DFT results

formula  case  method  remark  result
6-atom In cluster on the Ru(0001) surface  most stable structure located, not reacted with the substrate  RPBE  the same calculation in r2SCAN+rVV10 missed its lab check; a larger cell may hold a lower, longer shape  energy gain per atom on clustering of isolated adatoms (positive if clustering is favourable) 0.07 eV; E_(N−1) + E_1 − E_N (adsorbed clusters and isolated adatom) 0.20 eV; E_bind per atom, free-atom reference (positive = stable) 2.77 eV; fragmentation energy into adsorbed clusters of 4 and 2 atoms 0.26 eV; fragmentation energy into adsorbed clusters of 3 and 3 atoms 0.15 eV
breakdown of Ir(C2H5)F5 already adsorbed on Al/Ir-terminated IrAl(110) into IrF5* and C2H5*  -  optB88-vdW//rev-vdW-DF2  this method puts whole depositions too far uphill  energy change of the surface reaction, each species adsorbed on its own -1.16 eV